Calculated properties

VNb3Ta2N6 in P3m1, P3m1 site ordering, fraction of unlike pairs = 5% / DFT (PBEsol) / energy relative to the P3m1 order with 10% unlike pairs: 0.807 meV/atom